Simulation summary

| crystal | space group | case | theory | remark | result |
|---|---|---|---|---|---|
| W at the coincidence interface of Rh(111) with bcc Ta(110) | - | one solute atom per 0.75 nm², matched at 6:5 surface cells, rotated by 19.5°, Ta strained by -0.4% and -2.4% | PBEsol | not checked against measurements; an idealized interface, with no sites tried inside the Ta | solute segregation energy to the lowest-energy site from a substitutional site in bulk Rh (negative if bound) 0.09 eV |
| theta-alumina | - | substitutional hafnium impurity at the aluminum site (HfAl), charge 0, spin 1/2, on the Al site with 6 O at a mean 1.93 Å, about Cs symmetry, nucleus: O with 2 Al at 1.76 to 1.81 Å and 1 Hf at 2.04 Å, 2.04 Å from the atom with the most spin, mean of 2 alike | HSE06 | - | smallest-magnitude principal value of the ¹⁷O hyperfine tensor -19.4 MHz; intermediate-magnitude principal value of the ¹⁷O hyperfine tensor -19.8 MHz; largest-magnitude principal value of the ¹⁷O hyperfine tensor -44.2 MHz; core-polarization contribution to the ¹⁷O isotropic hyperfine coupling constant 4.56 MHz |
| the gas-phase addition MoO2Br2 + SiCl(CH3)3 → MoO(Si(CH3)3(O))Br2Cl | - | - | PW6B95-D3(BJ)//ωB97X-D3(BJ) | not checked against measurements | Δ‡H at 298 K (singlet PES, referenced to separated reactants) 79.0 kJ mol⁻¹ |
| 4H-SiC | P63mc | F on C's site next to Sc on Si's site, 4H polytype, charge +1, spin 1/2, on the hexagonal site of C and the quasi-cubic site of Si, about Cs symmetry | PBEsol on HSE06 geometries | - | net spin magnetization summed over all C sites 0.26 electrons; net spin magnetization summed over all F sites 0.10 electrons; net spin magnetization summed over all Sc sites 0.10 electrons; net spin magnetization summed over all Si sites 0.54 electrons |
| bare Ir(111) | - | band of the bend of CH bonded to two C and Co (the 6th highest in wavenumber of 6 such; 4 modes per cell) at the reacting site after the step CoCp(CO)2 → Co(C5H5)(CO)* + CO*, 1.0 nm² cell | rev-vdW-DF2 | such values missed their lab check in r2SCAN+rVV10; the product may have lower forms | intensity-weighted average harmonic wavenumber 826 cm-1 |
| the aqueous oxidation of the Si-H bond of Si(OSiH3)(SiH3)2-H (a cluster model of silicon's native oxide) by H2SO5 | - | 3 further explicit waters, etchant at 1 mol/L, its parts already together, one-step oxidation | ωB97M-V/C-PCM//B3LYP-D4 | this method missed its lab check | ΔG‡ at 25 °C (maximum rise in G from the reactants or any prior minimum) 130.9 kJ mol⁻¹; log10(k_Eyring/s⁻¹) per bond at 25 °C with 1 mol/L pre-associated etchant -10.1 |
| reactant complex of the gas-phase abstraction Rh(MeCp)(chd) + Cl → Rh(cyclo[C(CH2)CHCHCHCH])(chd) + HCl | - | doublet; chd: 1,3-cyclohexadiene | PW6B95-D3(BJ)//ωB97X-D3(BJ) | not checked against measurements | H_rel (298 K, separated reactants as zero) -192.4 kJ mol⁻¹ |
| H2(ads) → 2 H(ads) on the Ru(0001) surface with a preadsorbed MeCp coverage of 2.5 nm⁻² | - | surface cell area 1.59 nm² | harmonic transition-state theory on rev-vdW-DF2 | this method missed its lab check on clean surfaces' barriers | lg(k_rev/s⁻¹) at 300 °C, site-normalised, unit coverages 6.2; log10(reaction probability per collision from the gas) at 300 °C, site blocking by the layer ignored 0.0 |
| isolated In adatom at the A-type step (square microfacet) of Os(0001) | - | - | transition-state theory on PBEsol with r2SCAN+rVV10's prefactor | the same calculation in r2SCAN+rVV10 missed its lab check on barriers; only a scale, as the barrier is under 3 kT | hop-over (roll-over) step-descent rate per path at 25 °C 4.7e+11 s⁻¹; hop-over (roll-over) step-descent rate per path at 100 °C 5e+11 s⁻¹; hop-over (roll-over) step-descent rate per path at 250 °C 5.2e+11 s⁻¹; hop-over (roll-over) step-descent rate per path at 400 °C 5.4e+11 s⁻¹ |
| a single Zr adatom at an A step (with a square microfacet) of Pd(111) | - | - | PBEsol | the same calculation in r2SCAN+rVV10 missed its lab check on metal adatoms; one such structure, met by chance | E_ads relative to the isolated atom, incorporated or surface-restructured configuration -9.790 eV |
| α-quartz SiO2 | P3221 | F on O's site next to Zr on Si's site, charge 0, spin 1/2, about C1 symmetry, nucleus: O with 2 Si at 1.61 to 1.62 Å, 3.68 Å from the atom with the most spin | HSE06 | this charge is never the stable one | isotropic ¹⁷O hyperfine constant A_iso -34.7 MHz; uniaxial hyperfine constant b of the oxygen-17 nucleus (A∥ = a + 2b) -6.14 MHz; e²qQ/h for ¹⁷O -5.50 MHz; ηQ 0.27; net spin within the atom's Voronoi cell 0.052 electrons; net s-electron spin within the atom's projector augmented-wave sphere 0.004 electrons |
| Zn_5 on β-Si3N4(10-10) (4.5 NH2 nm⁻² and 4.5 NH nm⁻²) | - | most stable structure located, not reacted with the substrate | r2SCAN+rVV10 | this method missed its lab check | average adatom–adatom binding energy per atom of the cluster, isolated-adatom reference (positive = attractive) 0.43 eV; E/atom above the bulk metal 1.02 eV; E_bind per atom, free-atom reference (positive = stable) 0.67 eV; ΔE of fission into supported clusters of size 3 and 2 1.22 eV |
| low-density amorphous structure of InGaZnO4 at 5.53 grams per cubic centimetre | - | Zn atom (bonded to 4 O; 2.42 Å from the defect) at interstitial H (charge +1; as a hydroxyl; nearest metals Ga at 2.3 Å, Zn at 2.4 Å, Zn at 2.5 Å, Zn at 2.5 Å and Ga at 2.9 Å) | LAK on r2SCAN geometries | such values missed their lab check; a learned potential made the glass | zinc-67 quadrupolar coupling C_Q -34.5 MHz |
| clean Mo(110) single-crystal surface | - | ordered monolayer of the carboxylic acid C8H8O2 (R-COOH → RCOO* + ½ H2, R = benzyl) | rev-vdW-DF2 | this kind of calculation missed its lab check; at one density or more, a carboxylate has bent over, and binds through its carbon too | surface coverage that minimizes the energy per molecule (out of 3.58, 4.09 and 4.77) 3.58 molecules/nm² |
| amorphous indium gallium oxide with an atomic In:Ga ratio of 2:1 | - | O atom (bonded to 3 In and 1 Ga; 3.47 Å from the defect) at an O vacancy (charge +2; the missing O was bonded to 2 In and 1 Ga; nearest metals Ga at 2.0 Å, In at 2.3 Å, In at 2.6 Å, Ga at 2.9 Å and Ga at 3.7 Å) | HSE06 on r2SCAN geometries | such values missed their lab check; a learned potential made the glass | C_Q(¹⁷O) -2.44 MHz |
| Hf0.5Zr0.5O2 (orthorhombic, (100) orientation) on SiO2 (amorphous) | - | O atom (bonded to 1 H at 0.96 Å and 1 Si at 1.65 Å with an angle of 115°; bonded to the added H; 1.3 Å into the amorphous SiO2 from the interface) at interstitial H (charge +1; 2.1 Å into the amorphous SiO2 from the interface) in a stack | PBEsol ΔSCF on HSE06 geometries | atoms' shifts narrowly missed their lab check; one small model of the interface; the alloy is an ordered stand-in; includes this model's interface dipole | O 1s core-level binding energy shift, referenced to the mean line inside orthorhombic Hf0.5Zr0.5O2 without the defect 2.03 eV; ΔEIS(O 1s) relative to the mean line in defect-free o-Hf0.5Zr0.5O2 0.43 eV; final-state contribution to the O 1s core-level shift relative to the average line inside defect-free orthorhombic Hf0.5Zr0.5O2 1.60 eV |